DFT results

Ca$_3$NBr$_3$ (space group P2$_1$/m) | r2SCAN+rVV10 | electric field gradient V$_{zz}$ at N -0.56 ×10²¹ V/m² | N quadrupolar asymmetry parameter η$_Q$ 0.26 | magnitude of the N quadrupole coupling constant 0.275 MHz | highest-frequency N NQR line 0.224 MHz